Within HSE06 (partly with r2SCAN force constants) + T-matrix and Boltzmann transport, Nb(Si) in diamond cubic Si in #227 (1E20 defects/cm3 of charge +1, Nb relaxes away from the ideal site, no phonon scattering by carriers, single-mode RTA, 300 K) (remark: the same calculation in r2SCAN missed its lab check on dopants that give free carriers; from a small supercell, whose images affect the defect strongly) is found to have a phonon frequency f_50 at 50% of the accumulated κ_ph of 1.2 THz and a Λ_ph at 50% cumulative κ_ph of 2600 nm.
Within r²SCAN, the 11 non-hydroxyl O atoms (those within 4 Å of the defect) at interstitial H (charge -1; as a hydroxyl; nearest metals Zn at 2.4 Å, In at 2.6 Å, In at 2.6 Å, Zn at 2.8 Å and In at 3.2 Å) in a-InGaZnO4 (remark: not checked against measurements; a learned potential made the glass; it may ionize in a larger cell; metals trap two of the electrons, and in HSE06 such forms are almost never as stable as charge +1; includes a lasting rearrangement of the glass; without the cell's charged background, about 0.2 eV higher per unit of positive charge) is found to have an average initial-state O 1s core-level binding energy shift relative to the same atoms in the defect-free structure of -0.09 eV.
Within r2SCAN+rVV10, Sr adatom on freestanding h-BN monolayer with a one-ring, six-atom pore, 6 rim atoms each bonded to one H (at the highest point of the minimum-energy path through the sheet) is found to have a magnitude of z relative to the sheet midplane of 0.54 angstrom, a Bader effective charge of Sr, positive for electron loss of 1.35 e, an atomic moment of strontium by Hirshfeld analysis of 0.02 Bohr magnetons, a net spin moment of 0 Bohr magnetons, a minimum Sr–H separation of 2.28 angstrom and a minimum Sr–N separation of 2.63 angstrom.
Within r2SCAN on HSE06 geometries, interstitial Hf in monoclinic HfO2 in P21/c (charge -1, spin 1/2, about C1 symmetry, nucleus: O with 5 Hf at 2.12 to 2.30 Å, 2.19 Å from the atom with the most spin) is found to have a ¹⁷O quadrupole coupling constant of 1.58 MHz and a Voronoi spin population of the atom of 0.007 electrons.
the gas-phase dissociative electron attachment e⁻ + W(NtBu)2(NMe2) → W(NtBu)2 + NMe2⁻ was studied in r2SCAN-D4//ωB97X-D3(BJ) (remark: not checked against measurements), where its minimum energy thermochemically required for the reaction at 0 K equals 3.47 eV.
The reaction O-H* + CoCp2 → O-Co(C5H5)* + CpH (CoCp2 = bis(cyclopentadienyl)cobalt) at a full inhibitor layer of acetic acid (bound by AcOH + OH* → C2H3O2* + H2O; 0.7 per nm²) on methylated a-SiO2 representing SiOCH, with surface densities of 2.8 nm⁻² for Si-CH3 and 1.4 nm⁻² for OH (lateral cell area: 1.45 nm²) was studied in rev-vdW-DF2//r2SCAN+rVV10 (remark: not checked against measurements; one patch of a glass that a learned potential made; the slab may have a lower form), where its reaction energy from the separated reactants to the adsorbed products equals 0.38 eV and its reaction energy including product desorption, relative to the separated reactants equals 1.56 eV.
Cr(Nb) in ferroelectric LiNbO3 in #161 was studied in DD-RSH-CAM, where its d_NN(Cr–O) at q = +1 equals 1.59 angstrom, its off-centre displacement of the Cr atom at charge +1 equals 0.04 angstrom, its d_NN(Cr–O) at q = 0 equals 1.59 angstrom, its off-centre displacement of the Cr atom at charge 0 equals 0.05 angstrom, its d_NN(Cr–O) at q = -1 equals 1.77 angstrom and its off-centre displacement of the Cr atom at charge -1 equals 0.05 angstrom.
Within r²SCAN, a vacancy of Hf next to a vacancy of O in HfSiO4 in I41/amd (charge -2) (remark: such values missed their lab check) is found to have an initial-state chemical shift of the oxygen 1s binding energy, referenced to the perfect lattice, for the atom with the higher value of 2 distinct kinds lying 3.2 Å from the centre of the defect of -0.37 eV, an initial-state chemical shift of the oxygen 1s binding energy for one atom 3.3 Å from the centre of the defect, referenced to the perfect lattice of -0.36 eV, an initial-state chemical shift of the silicon 2p binding energy for one atom 3.3 Å from the centre of the defect, referenced to the perfect lattice of -0.99 eV, an initial-state O 1s core-level binding-energy shift relative to the perfect crystal (single atom 3.4 Å from the defect center, lower value of the 2 inequivalent sites at that distance) of -1.70 eV, a mean O 1s BE shift vs. defect-free bulk in the initial-state approximation (2 atoms 3.4 Å from the defect centre, higher-valued of 2 groups at this distance) of -0.49 eV and an initial-state chemical shift of the silicon 2p binding energy for one atom 3.4 Å from the centre of the defect, referenced to the perfect lattice of 0.08 eV.
Within optB88-vdW//rev-vdW-DF2, Ru(EtCp)(dmpd) adsorbed on Ru(10-15) (dmpd: 2,4-dimethylpentadienyl) (remark: the same calculation in rev-vdW-DF2 missed its lab check) is found to have a surface binding energy of the adsorbate, E_b (negative if bound) of -4.17 eV and a formation energy relative to Ru(s), CH4(g) and H2(g) of 9.91 eV.
Within PBE0-D3(BJ)//ωB97X-D3(BJ), gaseous CH2SH (name: sulfanylmethyl radical) (remark: not checked against measurements) is found to have a first vertical ionization energy of 7.77 eV and a VDE (anion) of 1.17 eV.
Within scalar-relativistic PBE0, an isolated Se⁰–Cs⁰ atom pair (lowest state identified, atoms colliding head-on, vs. initial relative kinetic energy) (remark: not checked against measurements) is found to have a distance of closest approach at 1000 eV of 0.683 angstrom and a distance of closest approach at 3000 eV of 0.4793 angstrom.
one Ag atom on free-standing monolayer 1H-MoS2 with one S vacancy in the top face, under 2% biaxial tensile strain was studied in rev-vdW-DF2 on r2SCAN+rVV10 geometries (remark: the same calculation in r2SCAN+rVV10 missed its lab check), where its binding energy at the global-minimum site with respect to the free atom, positive if bound equals 2.46 eV, its transition-state energy relative to the isolated atom, for passage through the sheet equals 2.56 eV, its most favourable site energy, adatom on the perfect sheet taken as zero equals -1.90 eV and its saddle-point energy for permeation through the sheet, relative to an adatom on the pristine sheet equals 3.12 eV.
P21/c Hf0.5Zr0.5O2 with 12.5% of the cations replaced by Y and 12.5% by Ta (zero pressure, one Hf12Zr12Y4Ta4O64 SQS) was studied in HSE06, where its mean static relative permittivity at constant strain equals 18.9, its smallest principal static relative permittivity, strain-clamped equals 15.7, its second-largest principal static permittivity at constant strain equals 19.5 and its largest principal static dielectric constant at fixed strain equals 21.6.
Off-center C on Al's site in Al4Ca in I4/mmm (the 4e Al site) was studied in r²SCAN (remark: not checked against measurements; a host atom left its site as it relaxed; may depend on the cell's size), where its ΔE_f relative to the most stable C site (Al-rich limit set by E_f = 0 for a native defect) equals 0.46 eV, its ΔE_f relative to the most stable C site (Ca-rich limit set by E_f = 0 for a native defect) equals 0.00 eV and its relative formation energy of C (most stable site = 0) at chemical potentials midway between the two limits equals 0.10 eV.
Within r2SCAN on HSE06 geometries, the H(i)-F(i) associate in baddeleyite (ZrO2) (charge +1, spin 1/2, about C1 symmetry, nucleus: Zr with 7 O at 2.06 to 2.27 Å, 3.06 Å from the atom with the most spin) (remark: the isotropic part lacks core polarization; in a test radical the isotropic part was over 25% off the all-electron value) is found to have an axial hyperfine parameter b of ⁹¹Zr (defined by A∥ = a + 2b) of -0.13 MHz.
Within r2SCAN+rVV10 on rev-vdW-DF2 geometries, one Ca atom on free-standing monolayer 1H-NbS2 with two S vacancies, one in each face and as close as they can be (remark: this method missed its lab check; noisy, as this method makes the sheet falsely magnetic) is found to have a transition-state energy relative to the isolated atom, for passage through the sheet of -2.17 eV and a saddle-point energy for permeation through the sheet, relative to an adatom on the pristine sheet of 3.16 eV.